DFT results

| Crystal | Space group | Case | Method | Calculated band gap [eV] | experiment |
|---|---|---|---|---|---|
| double perovskite LiLa2RuO6 | - | (010) biaxial strain, ε∥ = -2.25%, ε⊥ = 0 | HSE06@PBE | 2.09 | - |
| cobalt nickel boride Co3Ni5B4 | No. 38 | -3% biaxial strain parallel to (001) | PBEsol | 0.00 | - |
| SbFeO3 | No. 161 | spin polarization neglected | r²SCAN | 0.00 | - |
| Nb7Co6 mu phase | - | (0001) biaxial strain, ε∥ = +2%, ε⊥ = 0 | PBE | 0.00 | - |
| cubic LaAlO3 | No. 221 | -0.75% biaxial strain parallel to (001) | HSE06@PBE | 5.02 | unstrained LaAlO3 (phase not stated): band gap 5.8 eV |
| cobalt platinum palladium silicide CoPt2PdSi4 | No. 6 | -2% biaxial strain parallel to (100) | PBE | 0.00 | - |
| BeSc2P2Te | No. 187 | constrained to the BeSc2P2Se lattice | HSE06 | 0.79 | - |
| rhombohedral BaTiO3 | No. 160 | - | GW (G0W0@PBE) | 4.25 | BaTiO3 (perovskite, P4mm): band gap 3.3 eV (approximate) |
| GaAlN2 | P3m1 | P3m1 order with 50% unlike pairs | HSE06@PBE | 4.22 | - |
| ZnAl2 intermetallic | No. 139 | pressurized to 4 GPa | PBEsol | 0.00 | - |
| IrNiCu4Ga4 intermetallic | No. 99 | uniaxially strained by -0.75% along [001] | PBE | 0.00 | - |
| Ta2O5 | Pmmn | at 6 GPa | HSE06@PBE | 4.00 | Ta2O5 (phase not stated): band gap 4.0 eV (n-type) |